Calculated properties

When NaLi7B4O10 in P1 is calculated with DFT (LDA) (remark: doubtful: it includes the strain energy of another functional's geometry), the formation energy is -2.54 eV atom⁻¹.

When fluorite-type nickel disilicide is calculated with PET-OMat-S (machine-learned potential), the formation energy is -0.35 eV atom⁻¹. When it is measured, the formation enthalpy is -86.5 kJ/mol (298 K).